Computed values

| crystal | symmetry | system | method | remark | result |
|---|---|---|---|---|---|
| TiNb5Ir2 | P-4m2 | (110) surface plane, top layer half a layer of TiNb, then 2 Nb | r2SCAN | - | vertical relaxation of surface titanium (negative towards the centre of the slab) -0.25 angstrom; vertical relaxation of surface niobium (negative towards the centre of the slab) -0.31 angstrom |
| CaAgO2 | Cmme | (201) surface plane, top layer O, then Ca2Ag2O2 | r2SCAN | - | surface energy 0.73 J m⁻² |
| pyrite-type PtAs2 | - | point defect V_As | r²SCAN with HSE06 band edges | further charges may be stable | (-1/0) CTL above the VBM 0.46 eV; (-1/0) CTL below the CBM 0.15 eV |
| FeNi8 | I4/mmm | P in dilute solid solution | r2SCAN | it replaces Fe | solution energy E_sol at solute saturation 0.87 eV; solute misfit volume -1.7 Å³ per solute atom |
| olivine MnPO4 | - | (110) surface plane, top layer O, then O and P | r²SCAN+U | - | vertical relaxation of surface oxygen (negative towards the centre of the slab) -0.36 angstrom |
| Rb2Li2SiO4 | P-1 | point defect Al_Si | HSE06 | - | (0/+1) CTL above the VBM 0.50 eV; (0/+1) CTL below the CBM 5.23 eV; (-1/0) CTL above the VBM 1.35 eV; (-1/0) CTL below the CBM 4.38 eV |
| HfZr3N4 | R-3m | (01-18) surface, ending in HfZr3N4 over HfZr3N4 | r2SCAN | - | average surface stress (fxx + fyy)/2 (positive in tension) 4.1 N/m |
| M-LiTa3O8 | - | point defect Mg_Li | r²SCAN with HSE06 band edges | further charges may be stable | unpaired electron count at charge +1 0.00; unpaired electron count at charge 0 1 |
| La2HfVN5 | Cmc21 | (010) surface, ending in N over N | r2SCAN | - | average surface stress (fxx + fyy)/2 (positive in tension) -0.4 N/m |
| CaAl2O4 | P21/c | point defect Mg_Al, at (0.3, 0.1, 0.89) on a 4e lattice site | r²SCAN with HSE06 band edges | - | unpaired electron count at charge +1 0.00; unpaired electron count at charge 0 1; unpaired electron count at charge -1 0.00 |
| diamond-cubic Ge | Fd-3m | Ga_Ge–Sb_Ge complex | HSE06 | - | binding energy (Ga_Ge′ + Sb_Ge• → (Ga_Ge–Sb_Ge)×, positive means attraction) 0.43 eV |
| AcCl3 | P63/m | point defect Ac_i | DD-RSH-CAM | further charges may be stable | (+1/+3) CTL above the VBM 6.21 eV; (+1/+3) CTL below the CBM 1.75 eV; (0/+1) CTL above the VBM 7.09 eV; (0/+1) CTL below the CBM 0.86 eV; (-1/0) CTL above the VBM 7.43 eV; (-1/0) CTL below the CBM 0.52 eV |
| MgGe2O5 | P-1 | - | r2SCAN | - | nearest-neighbour bond length d(Ge–O) 1.75 angstrom; nearest-neighbour bond length d(Mg–O) 2.02 angstrom |
| rock salt BaO | Fm-3m | point defect V_Ba×, Ba-rich chemical potentials | r2SCAN | - | unrelaxed E_form 8.27 eV |
| ZnFeF4 | Cmmm | (100) surface plane, top layer F, then ZnFeF2 | r²SCAN+U | - | atom-projected moment m of the Fe atoms closest to the surface 3.44 Bohr magnetons |
| sillimanite (Al2SiO5) | Pnma | Mg on Al's site, site 4a at 0 0 0, in the growth that favours it most | r²SCAN with HSE06 band edges | further charges may be stable | defect formation energy with EF halfway between the VBM and CBM -0.01 eV |